First-principles data

crystal & symmetry & case & functional & shortest Cl–Mg bond length, q = -1 [Å] & off-centre displacement of the Cl atom at charge -1 [Å] \\
\hline
ZnMgSe$_{2}$ & P$\bar{4}$m2 & Cl$_\text{Se}$ center, ordered alloy & DD-RSH-CAM & 2.38 & 0.81 \\